Calculated properties

Crystal & Symmetry & Theory & Theoretical minimum vertical band gap [eV] \\
\hline
Zn$_{4}$SSe$_{2}$Te & I$\bar{4}$2m & DFT (PBEsol) & 1.293 \\